Simulation summary

## Sc₄IrAu₃ in P4/mmm, no. 123
r2SCAN results
CIELAB lightness L*: 66
CIE a*: 14
CIE 1976 b* coordinate: 11
C*ab: 18

## Ti₂TaW₂Mo₄ in C2/m, no. 12
r2SCAN results
CIELAB lightness L*: 80
CIE a*: 1
CIE 1976 b* coordinate: 1
C*ab: 2

## CaNiPd₂Ga₄ in R3̄m, no. 166
r2SCAN results
CIELAB lightness L*: 77
CIE a*: -1
CIE 1976 b* coordinate: 4
C*ab: 4

## Hf₃Cu in P4/mmm, no. 123
r2SCAN results
CIELAB lightness L*: 81
CIE a*: -4
CIE 1976 b* coordinate: 9
C*ab: 10

## Ca3Ag8Sn in R3m
r2SCAN results
CIELAB lightness L*: 85
CIE a*: 1
CIE 1976 b* coordinate: 4
C*ab: 4

## Pt₂Ga in Pmma, no. 51
r2SCAN results
CIELAB lightness L*: 83
CIE a*: 1
CIE 1976 b* coordinate: 4
C*ab: 4

## K2Au3 in Immm
r2SCAN results
CIELAB lightness L*: 74
CIE a*: -5
CIE 1976 b* coordinate: 0.00
C*ab: 5

## SrAlSb in Pnma, no. 62
r²SCAN+rVV10 results
CIELAB lightness L*: 74
CIE a*: 1
CIE 1976 b* coordinate: -2
C*ab: 2